Calculated properties

[hybrid DFT (HSE06)] orthorhombic Rb2GeClBr3 in #71: onset energy of strong light absorption (abs. coeff. 10/μm) = 2.216 eV, refractive index at 589 nm = 2.572, refractive index at 193 nm = 1.505, Im(ñ) at 193 nm = 0.836